MgPd2Ag [P4/mmm]
functional: HSE06
calculated energy gap: 0.00 eV